Calculated properties

Zr grain-boundary diffusion in fcc Rh along the Σ5 (310)[001] symmetric tilt boundary by r²SCAN (remark: this method missed its lab check; may depend on the cell's width) → E_seg relative to the most stable bulk Rh site (negative = bound) -0.88 eV